{"formula": "Nb6SiC3", "sg": "P21/m", "xc": "r2SCAN", "formation energy per atom [eV per atom]": -0.5}
{"formula": "Ti5Nb3", "sg": "P4/mmm", "xc": "r2SCAN", "bulk modulus B0 [GPa]": 112}
{"formula": "Mg-Ti-In compound MgTiIn2", "sg": "P4/mmm", "case": "(212) facet", "xc": "r2SCAN+rVV10", "surface energy [J m-2]": 1.2}
{"formula": "Ti4Ge3Si", "sg": "P21/m", "xc": "r2SCAN", "room-temperature resistivity [uOhm cm]": 31}
{"formula": "Nb-V-Cr compound NbVCr", "sg": "Imma", "case": "(103) facet", "xc": "r2SCAN", "surface energy [J m-2]": 2.8}
{"formula": "Mg2Ti3O8 (magnesium titanium oxide)", "sg": "P63mc", "xc": "r2SCANh", "remark": "without LO-TO splitting", "highest Γ-point phonon frequency [cm^-1]": 749}
{"formula": "ferroelectric lithium metaniobate", "xc": "r2SCANh", "net magnetic moment μ [μB per atom]": 0.0}
{"formula": "MgZn3Se4 (magnesium zinc selenide)", "sg": "P-43m", "xc": "HSE06", "calculated Eg (direct) [eV]": 2.64}